With GGA-PBEsol, we obtain for orthorhombic InAl2P3 (indium aluminum phosphide) (space group Imm2) a density ρ of 3.302 g/cm³, a mean nearest-neighbour (NN) spacing of 2.390 angstrom, a unit-cell parameter a of 3.958 angstrom, a unit-cell parameter b of 11.87 angstrom, a unit-cell edge length c of 5.602 angstrom and a mean distance between the aluminum site and the 4 closest atoms of 2.374 angstrom.